Calculated properties

tetragonal Li6Mg2ZnSi3Te12 (No. 82); r²SCAN; crystal density: 4.04 g/cm³; E_compound − E_competing phases: 3 meV atom⁻¹; cohesive energy (E_coh): 3.03 eV per atom
tetragonal Sc18O4N13H (No. 123); r2SCAN, for the best-conducting or the mean polarisation; lowest plasmon excitation energy (polarization-averaged or polarized along the best-conducting direction): 2.07 eV
Cu2Ta4O11 (C2/c); r²SCAN; G: 47 GPa; Young's modulus: 130 GPa
triclinic Be3As2 (No. 2); r²SCAN; volume per atom: 14.8 Å3/atom
Cu3Ge (P63/mmc); first-order quasi-harmonic phonons in HSE06 (with r2SCAN's k-mesh correction); proportion of the positive thermal expansion contribution cancelled by negative-Grüneisen phonons at 300 K in HSE06: 0.00 %
monoclinic BiAsO3 (No. 7); r2SCAN+D4; E_form: -1.36 eV per atom
HfTa2ReOsB2 (Amm2); r²SCAN; E_compound − E_competing phases: 63 meV atom⁻¹; total DOS at the Fermi energy: 0.24 per eV per atom
rutile-type CrO2 (110) surface; r²SCAN; E_surf: 1.10 J/m²
hexagonal Cu3Ta7O19 (No. 176); r²SCAN; crystal density: 8.61 g/cm³; E_compound − E_competing phases: 20 meV atom⁻¹; cohesive energy (E_coh): 6.86 eV per atom
K8Sr4Hg4BiSb3As4 (Pm); r2SCAN+rVV10; volume per atom: 30.8 Å3/atom
ZrMo6O20 (P-1); r²SCAN (remark: without LO-TO splitting); ω_max(Γ): 1020 cm^-1
Bi2Hg4TaO4F4 (P-1); r2SCAN+rVV10; net spin moment: 0.00 μB per atom